Computed values

r2SCAN+rVV10 predicts that a surface Ru atom (bonded to 9 Ru, and to C of the adsorbate; level with the adsorbate-free surface's top heavy atom; one of 3 alike) beside reacted SiMe3(OEt) (split into C4H11OSi (on Ru) and CH3 (on Ru)) on uncovered (0001) face of ruthenium (adsorbed at an areal density of 0.99/nm²) (remark: other products may be lower) has a shortest Ru-Ru bond distance of 2.60 Å, an upper end of the Ru–Ru bond-length range of 2.73 Å and a d(Ru–C_ads) of 2.28 Å.
transition-state theory on HSE06-D3(BJ)//r2SCAN+rVV10 predicts that H2 adsorbed on AlN(0001), with NH2 on three in four of the top Al atoms and NH3 on the rest, carrying the product of Mo(CO)6 → Mo(CO)5* + CO (1.00 nm² surface unit cell, gas-phase pressure of 10 Pa) (remark: not checked against measurements; the polar slab has an unscreened field) has a log10 of the equilibrium fractional coverage of the molecular (non-dissociated) precursor state at 250 °C, ignoring its reactions of -6.7.
ωB97M-V//ωB97X-D3(BJ) gives gaseous Ru(allyl)⁻ (singlet, anion of: (allyl)ruthenium) (remark: a ground state's spin is unsure; spin-contaminated; lacks the spin-orbit correction) a singlet–triplet electronic energy gap (ET − ES) of 0.07 eV and an E_elec(quintet) − E_elec(singlet) of 0.40 eV.
r2SCAN+rVV10//rev-vdW-DF2 predicts that the reaction CNH* → CN* + H* on Mo(110) (remark: not checked against measurements) has a reaction energy with each species adsorbed separately of -0.81 eV.
r²SCAN gives an O atom (bonded to 3 In and 1 Zn; 3.16 Å from the defect) at an O vacancy holding one H (charge +1; as H on metal; the missing O was bonded to 1 In and 2 Ga; nearest metals Ga at 1.8 Å, In at 2.0 Å, Ga at 2.7 Å, Zn at 3.2 Å and In at 3.3 Å) in In-Ga-Zn oxide (amorphous, 2:1:1 metal atomic ratio) (remark: such values missed their lab check; a learned potential made the glass) a ¹⁷O quadrupole coupling C_Q (eQV_zz/h) of 2.56 MHz and a ηQ of 0.87.
HSE06 predicts that an As-on-Si substitution (AsSi) in low quartz (silicon(IV) oxide) (spin magnetic moments of 0 and 1 μB in charge states +1 and 0, respectively) (remark: one charge is never the lowest (negative U); such values missed their lab check) has a spectral width of the emission at T = 0 K (e⁻ capture, initial q = +1) of 0.51 eV and a PL FWHM (0 K, hole capture, initial charge 0) of 0.71 eV.
r2SCAN-D4//ωB97X-D3(BJ) predicts that gaseous TiI (name: titanium monoiodide) (remark: the doublet is spin-contaminated, so the true gap may differ much) has a ΔE_elec (doublet − quartet) of 0.62 eV.
RPBE on r2SCAN geometries gives vacancy-mediated migration of Co in titanium(III) nitride [Fm-3m, No. 225] (Ti-site substitutional–vacancy pair, vacancy also on the Ti site) (remark: not checked against measurements; activation energies built on it missed their lab check) an Em (3D) of 2.77 eV and a highest saddle-point energy for solute jumps, relative to the most stable solute–vacancy pair of 1.22 eV.
r2SCAN+rVV10 gives an N atom (bonded to 3 H, and to Si of the surface) of intact adsorbed NH3 on bare Si(100) in the p(2×2) buckled-dimer reconstruction (adsorbed at an areal density of 0.85/nm²) a d_N-H of 1.02 Å, a N–Si(surf) bond length of 1.95 Å and a height h above the top non-H atom of the adsorbate-free slab of 1.2 Å.
LAK on r2SCAN geometries predicts that an O atom (bonded to 1 In, 1 Ga and 1 Zn; to 1 In, 1 Ga and 2 Zn without the defect; 1.74 Å from the defect) at an O vacancy (charge +2; the missing O was bonded to 2 Ga and 1 Zn; nearest metals Zn at 1.8 Å, Ga at 2.2 Å, Ga at 2.3 Å, Zn at 2.9 Å and Zn at 3.4 Å) in amorphous InGaZnO4 (remark: such values missed their lab check; a learned potential made the glass) has a ¹⁷O quadrupole coupling C_Q (eQV_zz/h) of 4.37 MHz.
r²SCAN predicts that F on S's site in 2H-MoS2 [P63/mmc] (2H polytype, at the measured lattice, charge +1) has an average partial charge from Bader analysis of 3 molybdenum atoms 2.2 Å away from the defect center of 1.32 e, a Bader atomic charge at a single S site (distance to defect centre: 2.8 Å) of -0.62 e, an average partial charge from Bader analysis of 6 sulfur atoms 3.2 Å away from the defect center of -0.62 e, an average partial charge from Bader analysis of 3 sulfur atoms 3.8 Å away from the defect center of -0.63 e, an average partial charge from Bader analysis of 2 molybdenum atoms 3.8 Å away from the defect center of 1.25 e and an average partial charge from Bader analysis of 5 sulfur atoms 4.2 Å away from the defect center of -0.60 e.
rev-vdW-DF2 gives an antiparallel bilayer of boron phosphide on WS2 in AbA Ba stacking (atomic planes listed from the bottom, A/B/C for anions, layers strained to share one in-plane unit cell) (remark: not checked against measurements; sensitive to the choice of valence shells) a spacing of the atomic planes bounding the van der Waals gap of 3.470 Å.
transition-state theory on optB88-vdW//r2SCAN+rVV10 gives MoCl5 adsorbed on a full inhibitor layer of CF3C2H4SH (bound by CF3C2H4SH + OH* → C3H4SF3* + H2O; 2.7 per nm²), less one molecule per cell, on a-Al2O3 (7.2 OH/nm²) (simulation cell cross-section 1.11 nm²) (remark: not checked against measurements; one patch of a glass that a learned potential made; the slab has a lower form; with estimated vibrations) an Arrhenius activation energy for molecular desorption (400 °C) of 1.94 eV, a 250 °C rate constant for desorption as the intact molecule, as log10(k/s⁻¹) of 0.7, a 400 °C rate constant for desorption as the intact molecule, as log10(k/s⁻¹) of 4.9 and a 550 °C rate constant for desorption as the intact molecule, as log10(k/s⁻¹) of 7.5.
LAK on r2SCAN geometries predicts that an O atom (bonded to 2 In and 1 Ga; 3.22 Å from the defect) at interstitial H (charge -1; as a hydroxyl; nearest metals Ga at 2.3 Å, In at 2.7 Å, Ga at 2.9 Å, In at 2.9 Å and Ga at 2.9 Å) in In-Ga-Zn oxide (amorphous, 2:2:1 metal atomic ratio) (remark: such values missed their lab check; a learned potential made the glass; metals trap two of the electrons, and in HSE06 such forms are almost never as stable as charge +1) has a ¹⁷O quadrupole coupling C_Q (eQV_zz/h) of -2.45 MHz.
HSE06 on r2SCAN+rVV10 geometries gives Pca2₁ ZrO2:N (3.12% anion-site substitution, 1.56% of O sites vacant for charge compensation) ((001) film under +2% biaxial epitaxial strain, Zr32O61N2 cell) (remark: not checked against measurements) a calculated electronic band gap (counting any defect levels) of 4.44 eV.
rev-vdW-DF2 predicts that MoF4 on Si-terminated Mo3Si(110) (remark: this method missed its lab check; a bond is so stretched that an adsorbate may be little more than its pieces) has an adsorption energy, with more negative values meaning stronger binding of -3.41 eV and a formation energy referenced to solid Mo and gas-phase HF and H2 of -3.04 eV.